Q: What does HSE06 give for Y3Sc2InN6 (P3m1)?
A: The calculated minimum direct band gap is 2.079 eV.

Q: What does PBE give for tetragonal GaTiTaO₆ (P4₂nm) (at 2.5 gigapascals)?
A: The lattice parameter a is 4.660 Å, the unit-cell parameter c is 9.044 Å, the D_calc is 6.672 g/cm3, the average distance from each atom to its closest neighbor is 1.976 Å, the minimum first-shell distance around Ta is 1.990 Å and the maximum distance from Ta to its first-shell neighbors is 2.006 Å.

Q: What does PBEsol give for orthorhombic ZrSi₂O₆ (C222)?
A: The conduction-band effective mass is 0.62 m₀.

Task: estimate the rev-vdW-DF2 result for orthorhombic Tl₂ClI (Amm2).
Answer: D_calc 6.681 g/cm3, average distance from each atom to its closest neighbor 3.140 Å, lattice parameter a 5.031 Å, lattice parameter b 4.517 Å, unit-cell parameter c 12.49 Å and average first-shell bond length around the Tl site 3.496 Å

Q: What does PBE give for Hf3Ni4Ge2Si2 (Immm)?
A: The lattice parameter a is 3.865 Å, the lattice parameter b is 6.441 Å and the unit-cell parameter c is 12.80 Å.

Q: What does PBE give for LuScAl2O6 (R32)?
A: The volume is 10 A^3/atom.

Task: estimate the PBEsol result for cubic BaSrTiZrO₆ (F-43m) (-2.4% equibiaxial strain in (001), other strain components zero) (remark: doubtful).
Answer: harmonic mean of the directional hole effective masses 1.170 m₀

Task: estimate the LDA result for Ba3Sc2O5F2 (I4/mmm).
Answer: harmonic mean of the directional hole effective masses 1.880 m₀

Q: What does PBEsol give for α-quartz SiO₂ (+2.4% equibiaxial strain in (0001), other strain components zero) (remark: doubtful)?
A: The harmonic mean of the directional hole effective masses is 3.559 m₀.

Task: estimate the PW91 result for hexagonal FeNiSn₂ (P6/mmm) (at 12 gigapascals).
Answer: net spin moment 0.4 Bohr magnetons per atom

Task: estimate the HSE06@PBE result for rhombohedral InBPSb (R3m) (at 6 gigapascals).
Answer: calculated Eg 0.9 eV

Q: What does PBEsol give for RuNiAl4 (R-3m)?
A: The D_calc is 4.700 g/cm3, the average distance from each atom to its closest neighbor is 2.466 Å, the lattice parameter a is 4.035 Å, the unit-cell parameter c is 20.12 Å and the avg. NN distance at the Al site (10 neighbors) is 2.717 Å.